## Ni₄GeSi in Pmn2₁
revTPSS results
volume per atom: 11.0 Å³/atom

## BiBS₃ in R3̄
r²SCAN+rVV10 results
volume per atom: 22.2 Å³/atom